Calculated properties

PBE+D3(BJ) gives a sheet of SnO₂ (stannic oxide) (P3̄m1, #164) (number of layers: 3) an ionization potential (IP) of 8.23 eV. When SnO2 (P42/mnm) is measured, the ionisation energy is 7.9 eV.

r2SCAN gives a (110)-oriented surface of Cd₂V₂O₇ (cadmium pyrovanadate) (C2/m, #12) (d_slab = 5.5 Å) an ionization potential (IP) of 7.62 eV.

HSE06@PBE gives the (010) surface of BiSeCl (Pnma) (8.3 Å film) an ionization potential (IP) of 6.47 eV.

r²SCAN+D3(BJ) gives a (010)-oriented surface of InGaAlAs₃ (Imm2, #44) (d_slab = 10.4 Å) an ionization potential (IP) of 5.19 eV.

LAK predicts that a (010)-oriented surface of MgSn₂O₃ (P2₁/m, #11) (d_slab = 4.0 Å) has an ionization potential (IP) of 5.08 eV.

HSE06@PBE gives a (110)-oriented surface of zinc-blende silicon carbide (H-terminated 15.5 Å slab) an ionization potential (IP) of 5.65 eV.

PBE+D3 gives a (110)-oriented surface of α-zinc dichloride (d_slab = 7.8 Å) an ionization potential (IP) of 7.66 eV.

PBE+D3(BJ) predicts that a sheet of MoSSe (P6₃mc, #186) (number of layers: 2) (remark: doubtful) has an ionization potential (IP) of 5.82 eV.

PBEsol predicts that a (010)-oriented surface of arsenopyrite iron sulfarsenide (d_slab = 14.0 Å) (remark: doubtful) has an ionization potential (IP) of 4.76 eV.

LDA predicts that a (112̄0)-oriented surface of Ga₃P₂Sb (P3m1, #156) (d_slab = 4.0 Å) has an ionization potential (IP) of 5.45 eV.

revPBE+D3(BJ) gives the (11-20) surface of wurtzite CdTe (P63mc) (6.9 Å film) an ionization potential (IP) of 5.36 eV. Experimentally, CdTe (F-43m) has an ionisation energy of 5.72 eV.

LDA predicts that the (11-20) surface of MgPbO3 (R3c) (10.8 Å film) has an ionization potential (IP) of 7.24 eV.

PBEsol gives a (100)-oriented surface of MgCdZn₃Se₅ (Imm2, #44) (d_slab = 4.1 Å) an ionization potential (IP) of 5.75 eV.

LDA predicts that a (100)-oriented surface of SnSi (Pmma, #51) (H-terminated 4.3 Å slab) has an ionization potential (IP) of 4.29 eV.

PBEsol predicts that a (100)-oriented surface of beta-gallium(III) oxide (d_slab = 17.9 Å) has an ionization potential (IP) of 7.08 eV.

LDA gives the (110) surface of zinc-blende CdSe (F-43m) (4.3 Å film) an ionization potential (IP) of 5.92 eV. Measurements on CdSe (phase not stated) find an ionisation energy of 6.62 eV (single crystal, (110) face, 1x1 surface).

PBEsol gives a sheet of TiS₂ (titanium(IV) sulfide) an ionization potential (IP) of 6.78 eV.

LDA gives a (010)-oriented surface of Mg₂CdZn₂Te₅ (Imm2, #44) (d_slab = 8.9 Å) an ionization potential (IP) of 5.64 eV.

PBEsol gives a sheet of Pb2SO an ionization potential (IP) of 4.26 eV.

PBE0@PBE gives a (100)-oriented surface of SiGe (I4̄m2, #119) (H-terminated 3.9 Å slab) an ionization potential (IP) of 5.73 eV.

LAK gives a (111)-oriented surface of vacancy-ordered double perovskite rubidium hexachlorotellurate (Fm3̄m, #225) (d_slab = 18.3 Å) an ionization potential (IP) of 6.29 eV.

PBE+D3(BJ) gives a (101̄0)-oriented surface of wurtzite zinc(II) selenide (P6₃mc, #186) (d_slab = 13.8 Å) an ionization potential (IP) of 5.71 eV. Measurements on ZnSe (F-43m) find an ionisation energy of 6.7 eV (approximate).

PBEsol predicts that the (11-20) surface of GePbCSn (R3m) (8.1 Å film) has an ionization potential (IP) of 4.26 eV.

LDA predicts that a sheet of Ge2Sc2Se5 (P-3m1) (1 layer) has an ionization potential (IP) of 5.86 eV.

r²SCAN+D3(BJ) gives a sheet of AlS (aluminum monosulfide) an ionization potential (IP) of 6.31 eV.

vdW-DF-cx predicts that a sheet of MoSeTe (P3̄m1, #164) (number of layers: 3) (remark: doubtful) has an ionization potential (IP) of 5.01 eV.

PBE predicts that a (0001)-oriented surface of corundum-type indium(III) oxide (d_slab = 9.7 Å) has an ionization potential (IP) of 6.48 eV. As measured, In2O3 (Ia-3) has an ionisation energy of 8.15 eV.

PBEsol gives the (11-20) surface of InAlAsSb (R3m) (8.8 Å film) an ionization potential (IP) of 4.85 eV.

PBE+D3(BJ) predicts that a sheet of SrBi₂O₄ (C2/m, #12) (number of layers: 1) has an ionization potential (IP) of 4.66 eV.

r2SCAN predicts that a sheet of Hf₂Zr₂Se₃S₅ has an ionization potential (IP) of 6.33 eV.

LDA gives a (112̄0)-oriented surface of Hg₂PBr (R3m, #160) (d_slab = 4.3 Å) an ionization potential (IP) of 5.98 eV.

PBEsol gives a (112̄0)-oriented surface of CoZnOS (P3m1, #156) (d_slab = 6.9 Å) an ionization potential (IP) of 5.09 eV.